| Crystal | Symmetry | Case | Theory | Remark | Result |
|---|---|---|---|---|---|
| orthorhombic Y2Ru | Pnnm | - | r²SCAN | - | density 5.60 g/cm³; formation energy with respect to competing phases 111 meV per atom; cohesive energy 5.06 eV per atom; density of states at the Fermi energy 0.28 per eV per atom |
| BeAl2O4 | P-3m1 | - | r²SCAN | - | ε_elec from r2SCAN 2.99 |
| tetragonal Zr3Ir | P4/mmm | - | r²SCAN | - | net magnetic moment μ 0.00 μB per atom |
| Ba2HfSnS6 | P21/c | - | HSE | - | computed direct gap Eg^dir 1.36 eV; computed Eg^SOC 1.35 eV |
| K2Pb2O3 | I213 | (301) surface, against: GaAs | band alignment (HSE06, as a correction to r²SCAN+rVV10) | from the mean of two faces 0.3 eV apart; about 1.0 eV less on a face of like energy | E_CBM − E_CBM(GaAs) for the most stable facet in HSE06 2.83 eV |
| rhombohedral LiMgCl3 | R3c | - | r²SCAN+rVV10 | - | net magnetic moment μ 0.00 μB per atom |
| RhTe | P21/c | (100) surface, sites: 1 | RPA, on RPBE's structures | - | RPA adsorption energy of O 2.01 eV; RPA adsorption energy of OH 0.66 eV; RPA adsorption energy of O relative to that of OH 1.35 eV |
| trigonal NaCu6Rh9O18 | P31m | compare: mixture | PBEsol against the same mixture relaxed again | - | formation energy with respect to competing phases (PBEsol) 20 meV per atom |
| MgCd3GeS6 | Cc | - | HSE | - | computed direct gap Eg^dir 2.75 eV; computed Eg^SOC 2.75 eV; density 4.03 g/cm³; formation energy with respect to competing phases 28 meV per atom |
| Y7Ni22 | Fm-3m | - | r²SCAN | - | max. atomic moment 0.48 Bohr magnetons; spontaneous magnetization 0.12 T; absolute value of the spin polarization at EF 14 %; min(E_non-FM) − EFM 13 meV per magnetic atom |
| A15 Mo3Ir | - | slab: large | RPBE | −1.79 eV on another face | Ead of N using RPBE -1.56 eV |
| trigonal Nd2Te3O12 | P-3m1 | - | HSE | 4f moments left out | net magnetic moment μ 0.00 μB per atom |
| rhombohedral KNa2LaPd6B2 | R-3m | - | r²SCAN | - | bulk modulus 34 GPa |
| rhombohedral ordered CaHf0.5Zr0.5O3 | R3 | - | r²SCAN | - | atomic volume 13.1 Å³/atom |
| Ce3(PO4)4 | P-1 | - | r²SCAN+U | - | density 4.64 g/cm³; formation energy with respect to competing phases 23 meV per atom |
| hexagonal LaNi6Ge4 | P-6m2 | - | r²SCAN | - | atomic volume 14.0 Å³/atom |
| MgMoO4 | P-1 | - | r²SCAN+rVV10 | - | net magnetic moment μ 0.00 μB per atom |
| tetragonal ordered Mg0.2Cd0.8O | I4/mmm | - | HSE | - | computed direct gap Eg^dir 2.32 eV; computed Eg^SOC 1.20 eV |
| tetragonal AgHF2 | I4/mcm | Cd_Ag | derived from HSE06, and from a hydrogen-like model (on r²SCAN's band mass), and from the study of a defect (r²SCAN, against HSE06's band edges) | - | E_f(ionized donor, EF = E_CBM) 2.10 eV |
| tetragonal ScAl2Ge | I4/mmm | (101) surface plane | r²SCAN | - | surface formation energy 1.21 J/m2 |
| orthorhombic Ti2V3B2N3 | Cmmm | - | r²SCAN | - | atomic volume 9.2 Å³/atom |
| orthorhombic Sr4Ti4O11 | Amm2 | - | r²SCAN | - | heat of formation -3.32 eV per atom |
| rhombohedral Mg2Sc7InTiTe14Se2 | R3m | - | r²SCAN+rVV10 | - | density 4.92 g/cm³; formation energy with respect to competing phases 26 meV per atom; cohesive energy 4.24 eV per atom |
| rhombohedral Hg4Zr9N6 | R-3m | - | r²SCAN | - | net magnetic moment μ 0.00 μB per atom |